Simulation summary

When He_i diffusion in wurtzite BeO (path: the lowest for long-range travel along one line, charge 0) is calculated with DFT-r2SCAN (remark: a rival form or path lies close; not checked against measurements), the migration energy Em at ΔV/V0 = -1.5% (hydrostatic) is 1.882 eV, the migration energy Em at ΔV/V0 = +1.5% (hydrostatic) is 1.790 eV, the migration energy at -2% biaxial strain in the (001) plane is 2.176 eV, the migration energy at +2% biaxial strain in the (001) plane is 1.533 eV, the hopping barrier at ε = -1% under uniaxial stress σ ∥ [100] is 1.893 eV and the hopping barrier at ε = +1% under uniaxial stress σ ∥ [100] is 1.771 eV.
We ran DFT-r2SCAN on Fe migration by the interstitial mechanism in HfSiO4 (I41/amd) (path: the lowest for long-range travel along one line, charge +3) (remark: the supercell may bias an open shell's anisotropy; not checked against measurements) and found that its migration energy Em at ΔV/V0 = -1.5% (hydrostatic) is 0.349 eV, its migration energy Em at ΔV/V0 = +1.5% (hydrostatic) is 0.311 eV, its migration energy at -2% biaxial strain in the (001) plane is 0.432 eV, its migration energy at +2% biaxial strain in the (001) plane is 0.232 eV, its migration energy at -1% strain under uniaxial stress along [100], most favorable orientation is 0.409 eV and its migration energy at +1% strain under uniaxial stress along [100], most favorable orientation is 0.361 eV.